{"formula": "gaseous TaEt3", "xc": "ωB97M-V//PBE0-D3(BJ)", "remark": "a ground state's spin is unsure", "energy of the triplet above the singlet [kJ mol⁻¹]": 4.6}